DFT results

r2SCAN+rVV10 run on clean surface of Al2O3 in the amorphous phase, surface Al atom (bonded to 5 O; 2.4 Å below the adsorbate-free surface's top heavy atom) beside intact adsorbed AlCl3, surface concentration Γ = 0.90 nm⁻² (remark: one small patch, and a learned potential made the glass; partly dissociated, with a bond stretched by over 18%; a bond of the surface opens) finished: smallest bonded Al–O distance = 1.79 Å, length of the longest aluminum–oxygen bond = 2.14 Å